Computed values

[GGA-PBEsol] monoclinic CdMn2ZnTe4 (cadmium manganese zinc telluride) [Cm, no. 8], +1% equibiaxial strain in (001): unit-cell edge length a = 14.75 Å, unit-cell parameter b = 4.479 Å, unit-cell parameter c = 7.642 Å, mass density = 5.343 g/cc, mean nearest-neighbour distance = 2.689 Å, smallest first-neighbour distance of cadmium = 2.810 Å
[HSE] cubic ordered MgTe0.25Se0.75 [P-43m, no. 215]: computed bandgap = 3.03 eV
[GGA-PBEsol] HfZrCN [R3m], -0.8% biaxial strain in the (0001) plane: (0001) out-of-plane strain = 0.503 %
[GGA-PBEsol] rhombohedral Ga4InN3As2 [R3m, no. 160]: formation energy = -0.12 eV per atom